Compound  Symmetry  System  Theory  Remark  Result  experimental value
orthorhombic O3U  P212121  -  r2SCAN+rVV10  -  formation energy -3.2 eV per atom  O3U (phase not stated): formation enthalpy = -302 kcal/mol (298 K)
Sm5Ru2  C2/c  -  PBE  -  ρ 8.22 g/cc; ΔE vs. competing phases -6 meV/atom; electronic density of states at the Fermi level N(EF) 0.86 per eV per atom  -
layered Li2MnO3  C2/m  -  r2SCAN+U  -  bulk modulus B0 127 GPa  -
rhombohedral AsBeLi  R3m  -  r2SCAN  -  computed bandgap energy 1.9 eV  -
tetragonal CsAuCl3 perovskite  I4/mmm  -  r2SCAN with spin-orbit coupling  -  r²SCAN spin-splitting energy ΔE at the VBM 0.000 meV; r2SCAN-calculated Rashba SOC parameter α of the VB edge 0.00 eV Å; r2SCAN spin splitting at the conduction band minimum 0.000 meV; r²SCAN conduction-band-edge Rashba constant 0.00 eV Å; r2SCAN VBM valley splitting 0.000 meV  -
trigonal Br2Ra2RbSb  P-3m1  -  r2SCAN+rVV10  -  computed bandgap energy 1.3 eV  -
cubic AsCl6Cs2Tl  Fm-3m  -  r2SCAN  -  ρ 3.79 g/cc; ΔE vs. competing phases 20 meV/atom; atomization energy per atom 2.92 eV per atom  -
trigonal Ga2NiS4  P-3m1  -  PBE  -  net magnetic moment μ 0.0 μB per atom  -
triclinic BiLi11O8  P-1  -  r2SCAN  -  average volume per atom 9 A^3/atom  -
orthorhombic AsK2Li  Cmcm  -  HSE06  -  computed minimum vertical gap between the valence and conduction bands 1.52 eV  -
triclinic CuMn3O8Zn2  P-1  -  r2SCAN  -  average volume per atom 10 A^3/atom  -
orthorhombic O2Rb2Sn  P212121  -  PBE  -  ρ 4.13 g/cc; ΔE vs. competing phases -22 meV/atom; atomization energy per atom 3.55 eV per atom  -
orthorhombic Al4Pt4Sm3  Immm  -  PBE  4f moments left out  net magnetic moment μ 0.0 μB per atom  -
rhombohedral Ag3ClS  R3  -  r2SCAN+rVV10  -  ρ 6.17 g/cc; ΔE vs. competing phases 34 meV/atom; atomization energy per atom 3.09 eV per atom  -
Ba2CdP2  Cmc21  -  r2SCAN+rVV10  -  net magnetic moment μ 0.0 μB per atom  -
orthorhombic La2Nd3O20Ta5  Cmc21  -  r2SCAN+rVV10  4f levels left out  computed bandgap energy 3.9 eV  -
orthorhombic KORb  Pnma  -  r2SCAN  -  average volume per atom 21 A^3/atom  -
rhombohedral Hg3O8Re2S2  R-3m  compare: mixture  RPBE against the same mixture  -  E_RPBE(compound) − E_RPBE(competing-phase mixture) -97 meV/atom  -
orthorhombic EuFe2LaO6  Pmn21  -  r2SCAN+U  -  ρ 6.94 g/cc; ΔE vs. competing phases 4 meV/atom  -
rhombohedral DyLiS2  R-3m  -  PBEsol  -  ρ 4.95 g/cc  -
Ag2ZnI4  I-4  -  PBE  -  net magnetic moment μ 0.0 μB per atom  -
nevskite (BiSe)  -  -  r2SCAN+rVV10  -  ρ 7.96 g/cc; ΔE vs. competing phases 5 meV/atom; atomization energy per atom 2.98 eV per atom; electronic density of states at the Fermi level N(EF) 0.06 per eV per atom  density = 7.98 g/cm³
Cs4Cd2Br3Cl5  Pm  -  an optimally tuned hybrid (PBE-based)  -  optimally tuned short-range exact-exchange fraction 48.4 %; spread Ω of the Wannier function used in the optimal tuning 1.95 Å²  -
LiLaSn2  Cmcm  -  r2SCAN  -  ρ 6.28 g/cc; ΔE vs. competing phases -19 meV/atom; atomization energy per atom 3.72 eV per atom; electronic density of states at the Fermi level N(EF) 0.26 per eV per atom  -